Computed values

1. Rb3KCl4F4 (Amm2): GGA-PBEsol mean electron effective mass 1.45 m_e
2. Pt3IrMo4 (Amm2): OFR2 density of states within about 0.2 eV of the Fermi level 0.584 states/eV per atom
3. NiTa5 (C2/m): PET-OMat-S (machine-learned potential) formation energy -0.04 eV/atom
4. cadmium cyanamide (CdCN2) (R-3m), under uniaxial strain of +0.75% in the [1-100] direction: GGA-PBEsol energy relative to the unstrained cell 0.153 meV/atom, uniaxial stress, positive in tension 0.596 GPa
5. AlGa2AuAs4 (I-42m): GGA-PBEsol (remark: without LO-TO splitting) highest zone-center phonon frequency 323 cm-1
6. 1T-silicon ditelluride (P-3m1), under biaxial strain of +2.4% in the (0001) plane, other dimensions fixed: M06-SX density of states within about 0.2 eV of the Fermi level 0.286 states/eV per atom, mean Fermi velocity 5.662 10⁵ m/s
7. Ru2CaGeAs (I4mm), (100) biaxial strain, ε = +1%: PET-OMat-S (machine-learned potential) lowest optical phonon at the zone centre (negative if imaginary) 128.2 cm⁻¹
8. CdAg2SiS2Se2 (Fmm2): GGA-PBEsol lowest optical phonon at the zone centre (negative if imaginary) 29.90 cm⁻¹
9. MoPt (P4/mmm): GGA-PBEsol volume 14.9 Å³/atom
10. PbZnCuAgSe4 (I-4): GGA-PBEsol (remark: without LO-TO splitting) highest zone-center phonon frequency 208 cm-1
11. In2GaAlSb4 (P3m1): HSE volume 32.1 Å³/atom
12. Cu2InGaTe4 (I-42m): LDA elastic constant C44 30.50 GPa, Poisson's ratio (Hill average) 0.325, longitudinal speed of sound in a polycrystal 3.761 km/s, transverse speed of sound in a polycrystal 1.917 km/s, elastic Debye temperature 210.8 K